Calculated properties

Crystal & Symmetry & Case & Method & Calculated electronic band gap [eV] \\
\hline
YbCo2 & I41/amd & - & HISS & 0.00 \\
rhombohedral calcium scandium zirconium oxide (CaSc$_2$ZrO$_6$) & R3 & at 5 GPa & DFT (r2SCAN) & 4.97 \\